the reaction Ir(hfac)(CO)2(g) + 1/2 SiH4(g) → Ir(s) + 1/2 SiH3OC(CF3)(CHC(CF3)(O))(g) + 1/2 Hhfac(g) + 2 CO(g), Hhfac: hexafluoroacetylacetone (enol), hfac: hexafluoroacetylacetonate | RPBE//rev-vdW-DF2 (remark: this method missed its lab check, putting depositions too far uphill) | reaction energy (electronic): 1.18 eV | reaction Gibbs energy at 200 °C with all gaseous species at partial pressures of 1 bar: -0.04 eV | reaction Gibbs energy at 300 °C with all gaseous species at partial pressures of 1 bar: -0.28 eV | reaction Gibbs energy at 400 °C with all gaseous species at partial pressures of 1 bar: -0.52 eV
reaction 1/3 AlH3(N(CH3)3)(g) + 1/2 [RhCl(CO)2]2(g) → Rh(s) + 1/3 AlCl3(g) + 1/3 N(CH3)3(g) + 2 CO(g) + 1/2 H2(g) | rev-vdW-DF2 (remark: this method missed its lab check, putting depositions too far uphill) | reaction energy (electronic): 0.67 eV | reaction Gibbs energy at 200 °C with all gaseous species at partial pressures of 1 bar: -0.99 eV | reaction Gibbs energy at 300 °C with all gaseous species at partial pressures of 1 bar: -1.31 eV | reaction Gibbs energy at 400 °C with all gaseous species at partial pressures of 1 bar: -1.62 eV